{"compound": "bare W(110)", "system": "reaction MoO2(acac)2 → C10H13MoO6* + H* (by C-H scission; MoO2(acac)2 = bis(acetylacetonato)dioxomolybdenum) at a full inhibitor layer of aniline (bound by aniline → C6H6N* + ½ H2; 2.7 per nm²), 1.48 nm² cell", "method": "rev-vdW-DF2//r2SCAN+rVV10", "remark": "not checked against measurements", "apparent barrier (transition state vs. separated reactants) [eV]": -0.29, "activation barrier from the adsorbed state [eV]": 1.99, "shift of the transition-state energy by the inhibitor, inhibited less uninhibited surface, each at its best site [eV]": 5.13}
{"compound": "bare Cu(111)", "system": "reaction HfCp(NMe2)3 → C11H22HfN3* + H* (by C-H scission; HfCp(NMe2)3 = (cyclopentadienyl)tris(dimethylamido)hafnium) at a full inhibitor layer of butyltrihydroxysilane (bound by Si(nBu)(OH)3 → SiC4H11O3* + ½ H2; 5.4 per nm²), 1.48 nm² cell", "method": "rev-vdW-DF2//r2SCAN+rVV10", "remark": "not checked against measurements; a surface atom is drawn up, over an unknown barrier; from a constrained structure, not a true saddle; the reference layer relaxed to a lower form", "apparent barrier (transition state vs. separated reactants) [eV]": 3.36, "activation barrier from the adsorbed state [eV]": 3.84, "shift of the transition-state energy by the inhibitor, inhibited less uninhibited surface, each at its best site [eV]": 3.70}
{"compound": "bare a-HfO2", "system": "reaction Ru(tmm)(CO)3 → Ru(tmm)(CO)2* + CO (Ru(tmm)(CO)3 = tricarbonyl(trimethylenemethane)ruthenium) at a full inhibitor layer of butanethiol (bound by BuSH → C4H9S* + H*; 0.8 per nm²), 1.19 nm² periodic slab model", "method": "ωB97M-V//r2SCAN+rVV10", "remark": "not checked against measurements; from a constrained structure, not a true saddle; one patch of a glass that a learned potential made", "apparent barrier (transition state vs. separated reactants) [eV]": 0.94, "activation barrier from the adsorbed state [eV]": 2.12, "shift of the transition-state energy by the inhibitor, inhibited less uninhibited surface, each at its best site [eV]": 0.79}
{"compound": "pristine TiN(100)", "system": "reaction [C4H9S]* + WF6 → F* + [C4H9S]WF5 at a full inhibitor layer of butanethiol (bound by BuSH → C4H9S* + ½ H2; 5.6 per nm²), less one molecule per cell,, 1.78 nm² periodic slab model", "method": "r2SCAN+rVV10", "remark": "not checked against measurements; the reference layer relaxed to a lower form; the top may be a constrained point on the way into the layer", "apparent barrier (transition state vs. separated reactants) [eV]": 0.03}
{"compound": "bare Ru(0001)", "system": "reaction C7H18NSi* + H2 → SiMe3(NEt2) + H* at a full inhibitor layer of (diethylamino)trimethylsilane (bound by SiMe3(NEt2) → SiC7H18N* + ½ H2; 1.9 per nm²), 1.57 nm² cell", "method": "r2SCAN+rVV10", "remark": "this method missed its lab check on layers' densities and losses; the saddle covers only part of the step", "apparent barrier (transition state vs. separated reactants) [eV]": -0.06, "largest barrier from a minimum on the path itself [eV]": 0.88}
{"compound": "a-SiO2 slab with 4.1 surface OH per nm²", "system": "reaction Mo(MeCp)(CO)2(NO) → Mo(MeCp)(CO)(NO)* + CO (Mo(MeCp)(CO)2(NO) = dicarbonyl(methylcyclopentadienyl)(nitrosyl)molybdenum) at a full inhibitor layer of (dimethylamino)trimethylsilane (bound by SiMe3(NMe2) + H* → SiC3H9* + C2H7N; 2.8 per nm²), 1.45 nm² periodic slab model", "method": "ωB97M-V//r2SCAN+rVV10", "remark": "not checked against measurements; one patch of a glass that a learned potential made; the slab has a lower form", "apparent barrier (transition state vs. separated reactants) [eV]": 1.18, "activation barrier from the adsorbed state [eV]": 1.86, "shift of the transition-state energy by the inhibitor, inhibited less uninhibited surface, each at its best site [eV]": 0.68, "adsorbed-product state energy with respect to the isolated reactants [eV]": 0.82, "reaction energy between isolated reactants and isolated products [eV]": 0.96}